First-principles data

Ca₃ZnO₄(210) surface [P4/mmm], outermost layer Ca₂O₂, subsurface CaZnO₂, from the bulk band edges by r²SCAN → valence band maximum below the vacuum level 3.56 eV
Rb₃V₂Br₉(0001) surface [P6₃/mmc], outermost layer Rb, subsurface 3 Br, from the bulk band edges by HSE06 → valence band maximum below the vacuum level 6.71 eV
tungsten dinitride(111) surface [Fd3̄m], outermost layer a half layer of N, subsurface W, from the bulk band edges by r²SCAN → valence band maximum below the vacuum level 6.15 eV
Cu₃TaTe₃Se(0001) surface [R3m], outermost layer 3 Cu, subsurface Se, from the bulk band edges by r²SCAN+rVV10 → valence band maximum below the vacuum level 5.53 eV
HoOF [R-3m], (10-11) surface, ending in F over Ho, from the bulk band edges by HSE06 (remark: 4f levels left out) → valence band maximum below the vacuum level 8.30 eV
MgZnO2 [Pna21], (010) surface, ending in MgZnO2 over MgZnO2, pattern: 1 of 2 that end so, from the bulk band edges by HSE06 → valence band maximum below the vacuum level 6.92 eV
Ca₂P₂Se₆(011) surface [P2₁/c], outermost layer CaSe, subsurface Se, from the bulk band edges by r²SCAN → valence band maximum below the vacuum level 5.77 eV
BaO₃(011) surface [Aea2], outermost layer a half layer of O, subsurface Ba, from the bulk band edges by HSE06 → valence band maximum below the vacuum level 4.57 eV